Computed values

Crystal; Case; Theory; Remark; Result
SiH3(NiPr2)* on bixbyite Y2O3(111) fluorinated with 3.1 bridging F per nm²; coverage 0.52 per nm², intact; r²SCAN+rVV10; -; "energy cost of deforming the surface to its adsorbed geometry 0.57 eV; distortion energy of the adsorbate, E_dist,ads 2.12 eV; interaction energy (E_int) of the distorted fragments, adsorbate and surface -4.06 eV; nonlocal dispersion component of E_ads -0.56 eV"
O3 adsorbate on α-quartz SiO2(10-10), vicinal silanol density 7.6 nm⁻²; coverage 0.76 per nm², intact; r²SCAN+rVV10; -; "energy cost of deforming the surface to its adsorbed geometry 0.01 eV; distortion energy of the adsorbate, E_dist,ads 0.00 eV; interaction energy (E_int) of the distorted fragments, adsorbate and surface -0.32 eV; nonlocal dispersion component of E_ads -0.15 eV; adsorption-induced change in zero-point energy 0.03 eV; top harmonic vibrational wavenumber of the adsorbate 1232 cm⁻¹"
HNMe2 adsorbed on diamond(111), with one H on each top C atom; coverage 1.14 per nm², intact; r²SCAN+rVV10; -; "energy cost of deforming the surface to its adsorbed geometry 0.00 eV; distortion energy of the adsorbate, E_dist,ads 0.00 eV; interaction energy (E_int) of the distorted fragments, adsorbate and surface -0.29 eV; nonlocal dispersion component of E_ads -0.21 eV"
O3 adsorbed on bare monoclinic WO3(001); coverage 0.92 per nm², intact; r²SCAN+rVV10; -; "energy cost of deforming the surface to its adsorbed geometry 0.08 eV; distortion energy of the adsorbate, E_dist,ads 0.03 eV; interaction energy (E_int) of the distorted fragments, adsorbate and surface -0.80 eV; nonlocal dispersion component of E_ads -0.23 eV; adsorption-induced change in zero-point energy 0.05 eV; top harmonic vibrational wavenumber of the adsorbate 1282 cm⁻¹"
SiH2(NHtBu)2 adsorbed on bare Cu2O(111); coverage 0.81 per nm², intact; r²SCAN+rVV10; at best metastable, as a reacted form is lower in r2SCAN+rVV10; "energy cost of deforming the surface to its adsorbed geometry 0.60 eV; distortion energy of the adsorbate, E_dist,ads 0.36 eV; interaction energy (E_int) of the distorted fragments, adsorbate and surface -3.01 eV; nonlocal dispersion component of E_ads -0.82 eV"
GaAs(110) with one OH on each top Ga and one H on each top As, with adsorbed MoO2Cl2; coverage 0.74 per nm², intact; r²SCAN+rVV10; "the surface is metastable, as it has a lower form; at best metastable, as a reacted form is lower in r2SCAN+rVV10"; "energy cost of deforming the surface to its adsorbed geometry 0.39 eV; distortion energy of the adsorbate, E_dist,ads 0.94 eV; interaction energy (E_int) of the distorted fragments, adsorbate and surface -2.62 eV; nonlocal dispersion component of E_ads -0.34 eV; adsorption-induced change in zero-point energy 0.02 eV; top harmonic vibrational wavenumber of the adsorbate 986 cm⁻¹"
CO2 adsorbate on the clean (110) surface of tantalum; coverage 0.81 per nm², intact; r²SCAN+rVV10; at best metastable, as a reacted form is lower in r2SCAN+rVV10; "energy cost of deforming the surface to its adsorbed geometry 0.24 eV; distortion energy of the adsorbate, E_dist,ads 5.45 eV; interaction energy (E_int) of the distorted fragments, adsorbate and surface -8.51 eV; nonlocal dispersion component of E_ads -0.28 eV; adsorption-induced change in zero-point energy -0.04 eV; top harmonic vibrational wavenumber of the adsorbate 1210 cm⁻¹"
dicobalt hexacarbonyl tert-butylacetylene adsorbed on bare rutile SnO2(110); coverage 0.78 per nm², intact; r²SCAN+rVV10; -; "energy cost of deforming the surface to its adsorbed geometry 0.09 eV; distortion energy of the adsorbate, E_dist,ads 0.10 eV; interaction energy (E_int) of the distorted fragments, adsorbate and surface -1.74 eV; nonlocal dispersion component of E_ads -0.71 eV"
SiMe4 adsorbed on bare InP(110); coverage 0.68 per nm², intact; r²SCAN+rVV10; -; "energy cost of deforming the surface to its adsorbed geometry 0.02 eV; distortion energy of the adsorbate, E_dist,ads 0.04 eV; interaction energy (E_int) of the distorted fragments, adsorbate and surface -0.61 eV; nonlocal dispersion component of E_ads -0.31 eV"
C2H4 adsorbed at a hydroxylated wurtzite ZnO(0001) surface bearing 5.6 OH in bridging sites per nm²; coverage 0.92 per nm², intact; r²SCAN+rVV10; "the slab has an unscreened polarization field; a bond of the surface opens"; "energy cost of deforming the surface to its adsorbed geometry 1.87 eV; distortion energy of the adsorbate, E_dist,ads 3.34 eV; interaction energy (E_int) of the distorted fragments, adsorbate and surface -5.87 eV; nonlocal dispersion component of E_ads -0.19 eV; adsorption-induced change in zero-point energy 0.11 eV; top harmonic vibrational wavenumber of the adsorbate 3029 cm⁻¹"
H2 on the hydroxylated (001) facet of monoclinic-phase HfO2 bearing 7.6 bridging OH nm⁻²; coverage 0.95 per nm², intact; r²SCAN+rVV10; -; "energy cost of deforming the surface to its adsorbed geometry 0.01 eV; distortion energy of the adsorbate, E_dist,ads 0.00 eV; interaction energy (E_int) of the distorted fragments, adsorbate and surface -0.14 eV; nonlocal dispersion component of E_ads -0.06 eV; adsorption-induced change in zero-point energy 0.08 eV; top harmonic vibrational wavenumber of the adsorbate 4318 cm⁻¹"
Si2H6* on bixbyite In2O3(111) fluorinated with 3.4 bridging F per nm²; coverage 0.56 per nm², intact; r²SCAN+rVV10; "at best metastable, as a reacted form is lower in r2SCAN+rVV10; a bond of the surface opens"; "energy cost of deforming the surface to its adsorbed geometry 0.62 eV; distortion energy of the adsorbate, E_dist,ads 0.75 eV; interaction energy (E_int) of the distorted fragments, adsorbate and surface -2.15 eV; nonlocal dispersion component of E_ads -0.34 eV"